Computed values

With r²SCAN0, of the electrons alone, at long wavelengths, we obtain for Sr6ScAlB6O18 (#148) a birefringence of 0.016 and a refractive index of 1.696.